Calculated properties

Calculations on a Si dangling bond (backed by three Si, a model of the Pb1 centre) (charge -1; 0.3 Å into the Si from the interface; nearest its centre are Si at 0.0 Å, Si at 2.3 Å and Si at 2.4 Å) in a stack of N-incorporated SiO2 on Si(001) with PBEsol on HSE06 geometries (remark: atoms' shifts narrowly missed their lab check; one small model of the interface) yield a defect-induced O 1s BE shift in the initial-state approximation (one atom, 3.5 Å from the defect center) of -0.52 eV, a defect-induced O 1s BE shift in the initial-state approximation (one atom, 3.6 Å from the defect center) of -0.54 eV, a defect-induced Si 2p BE shift in the initial-state approximation (one atom, 3.8 Å from the defect center) of -0.40 eV, an initial-state Si 2p BE shift due to the defect for the atom with the lower of 2 distinct values 3.9 Å from its center of -0.45 eV, a defect-induced ΔEB(Si 2p) (initial state, averaged over 2 atoms 3.9 Å from the defect center, higher of 2 distinct values there) of -0.37 eV and a defect-induced O 1s BE shift in the initial-state approximation (one atom, 3.9 Å from the defect center) of -0.31 eV.